{"compound": "AuAl2", "space_group": "Fm-3m", "system": "interstitial F, under 1 bar of F2, if no compound forms", "method": "r2SCAN meta-GGA", "remark": "not checked against measurements; beyond the dilute limit, so only a formal value", "log₁₀ solubility of F (F/host atomic ratio) at 100 °C": 23.3, "log₁₀ solubility of F (F/host atomic ratio) at 400 °C": 11.5, "log₁₀ solubility of F (F/host atomic ratio) at 800 °C": 6.2}
{"compound": "trinickel aluminide", "space_group": "Pm-3m, no. 221", "system": "F_i, HF and H2 partial pressures of 1 bar each, compound formation neglected", "method": "r2SCAN meta-GGA", "remark": "not checked against measurements; run without spin, though r2SCAN would give the crystal moments", "log₁₀ solubility of F (F/host atomic ratio) at 100 °C": -52.3, "log₁₀ solubility of F (F/host atomic ratio) at 400 °C": -31.1, "log₁₀ solubility of F (F/host atomic ratio) at 800 °C": -21.2}
{"compound": "cobalt", "space_group": "Fm-3m, no. 225", "system": "F_i, FM order, HF/H2 atmosphere with 1 bar of each gas, with compound formation suppressed", "method": "r2SCAN on rescaled RPBE geometries", "remark": "not checked against measurements; this functional tends to overestimate metals' moments", "log₁₀ solubility of F (F/host atomic ratio) at 100 °C": -53.2, "log₁₀ solubility of F (F/host atomic ratio) at 400 °C": -31.5, "log₁₀ solubility of F (F/host atomic ratio) at 800 °C": -21.4}
{"compound": "nickel", "space_group": "Fm-3m, no. 225", "system": "F bound to a monovacancy, ferromagnetic, equilibrium vacancy concentration, HF and H2 at 1 bar each, assuming no compound formation", "method": "r2SCAN on rescaled RPBE geometries", "remark": "not checked against measurements; this functional tends to overestimate metals' moments", "log₁₀ solubility of F (F/host atomic ratio) at 100 °C": -43.2, "log₁₀ solubility of F (F/host atomic ratio) at 400 °C": -25.1, "log₁₀ solubility of F (F/host atomic ratio) at 800 °C": -16.6}
{"compound": "dinickel silicide", "space_group": "Pnma, no. 62", "system": "F_i, at 1 bar F2, assuming no compound formation", "method": "RPBE on rescaled r2SCAN geometries", "remark": "not checked against measurements", "log₁₀ solubility of F (F/host atomic ratio) at 100 °C": -21.9, "log₁₀ solubility of F (F/host atomic ratio) at 400 °C": -14.1, "log₁₀ solubility of F (F/host atomic ratio) at 800 °C": -10.4}
{"compound": "molybdenum", "space_group": "Im-3m, no. 229", "system": "F bound to a monovacancy, equilibrated vacancies, P_HF = P_H2 = 1 bar, provided no compound phase forms", "method": "r2SCAN meta-GGA", "remark": "not checked against measurements", "log₁₀ solubility of F (F/host atomic ratio) at 100 °C": -54.9, "log₁₀ solubility of F (F/host atomic ratio) at 400 °C": -32.0, "log₁₀ solubility of F (F/host atomic ratio) at 800 °C": -21.2}
{"compound": "tungsten", "space_group": "Pm-3n, no. 223", "system": "F bound to a monovacancy, the lowest of the inequivalent W sites, vacancies in equilibrium, under 1 bar each of HF and H2, if no compound forms", "method": "r2SCAN+rVV10 on rescaled r2SCAN geometries", "remark": "not checked against measurements", "log₁₀ solubility of F (F/host atomic ratio) at 100 °C": -74.3, "log₁₀ solubility of F (F/host atomic ratio) at 400 °C": -42.9, "log₁₀ solubility of F (F/host atomic ratio) at 800 °C": -28.2}
{"compound": "trimolybdenum silicide", "space_group": "Pm-3n, no. 223", "system": "F_i, at 1 bar F2, assuming no compound formation", "method": "PBEsol on rescaled r2SCAN geometries", "remark": "not checked against measurements", "log₁₀ solubility of F (F/host atomic ratio) at 100 °C": -33.1, "log₁₀ solubility of F (F/host atomic ratio) at 400 °C": -20.1, "log₁₀ solubility of F (F/host atomic ratio) at 800 °C": -13.9}
{"compound": "platinum dialuminide", "space_group": "Fm-3m, no. 225", "system": "F_i, at 1 bar F2, assuming no compound formation", "method": "PBEsol on rescaled r2SCAN geometries", "remark": "not checked against measurements; a lower, broken-up form of the interstitial isn't counted; beyond the dilute limit, so only a formal value", "log₁₀ solubility of F (F/host atomic ratio) at 100 °C": 16.3, "log₁₀ solubility of F (F/host atomic ratio) at 400 °C": 7.6, "log₁₀ solubility of F (F/host atomic ratio) at 800 °C": 3.6}
{"compound": "Ir", "space_group": "Fm-3m", "system": "F trapped at a vacancy, vacancies in equilibrium, under 1 bar of F2, if no compound forms", "method": "PBEsol on rescaled r2SCAN geometries", "remark": "not checked against measurements", "log₁₀ solubility of F (F/host atomic ratio) at 100 °C": -30.5, "log₁₀ solubility of F (F/host atomic ratio) at 400 °C": -18.2, "log₁₀ solubility of F (F/host atomic ratio) at 800 °C": -12.4}
{"compound": "cobalt aluminide", "space_group": "Pm-3m, no. 221", "system": "F_i, at 1 bar F2, assuming no compound formation", "method": "RPBE on rescaled r2SCAN geometries", "remark": "not checked against measurements; run without spin, though r2SCAN would give the crystal moments", "log₁₀ solubility of F (F/host atomic ratio) at 100 °C": -24.8, "log₁₀ solubility of F (F/host atomic ratio) at 400 °C": -15.4, "log₁₀ solubility of F (F/host atomic ratio) at 800 °C": -11.0}
{"compound": "RhAl", "space_group": "Pm-3m", "system": "interstitial F, under 1 bar of F2, if no compound forms", "method": "r2SCAN meta-GGA", "remark": "not checked against measurements", "log₁₀ solubility of F (F/host atomic ratio) at 100 °C": -16.0, "log₁₀ solubility of F (F/host atomic ratio) at 400 °C": -10.7, "log₁₀ solubility of F (F/host atomic ratio) at 800 °C": -8.2}
{"compound": "Ru2Al3", "space_group": "I4/mmm, no. 139", "system": "F_i, HF and H2 partial pressures of 1 bar each, compound formation neglected", "method": "PBEsol on rescaled r2SCAN geometries", "remark": "not checked against measurements", "log₁₀ solubility of F (F/host atomic ratio) at 100 °C": -38.5, "log₁₀ solubility of F (F/host atomic ratio) at 400 °C": -23.1, "log₁₀ solubility of F (F/host atomic ratio) at 800 °C": -15.9}
{"compound": "titanium disilicide", "space_group": "Cmcm, no. 63", "system": "F_i, at 1 bar F2, assuming no compound formation", "method": "PBEsol on rescaled r2SCAN geometries", "remark": "not checked against measurements", "log₁₀ solubility of F (F/host atomic ratio) at 100 °C": -12.9, "log₁₀ solubility of F (F/host atomic ratio) at 400 °C": -9.1, "log₁₀ solubility of F (F/host atomic ratio) at 800 °C": -7.2}
{"compound": "TaSi2", "space_group": "P6222", "system": "interstitial F, under 1 bar of F2, if no compound forms", "method": "RPBE on rescaled r2SCAN geometries", "remark": "not checked against measurements", "log₁₀ solubility of F (F/host atomic ratio) at 100 °C": -23.0, "log₁₀ solubility of F (F/host atomic ratio) at 400 °C": -14.7, "log₁₀ solubility of F (F/host atomic ratio) at 800 °C": -10.7}
{"compound": "tantalum carbide", "space_group": "Fm-3m, no. 225", "system": "F_i, F_C plus the kicked-out C atom, p_F2 = 1 bar, competing compounds not considered", "method": "r2SCAN+rVV10 on rescaled r2SCAN geometries", "remark": "not checked against measurements", "log₁₀ solubility of F (F/host atomic ratio) at 100 °C": -38.1, "log₁₀ solubility of F (F/host atomic ratio) at 400 °C": -22.5, "log₁₀ solubility of F (F/host atomic ratio) at 800 °C": -15.2}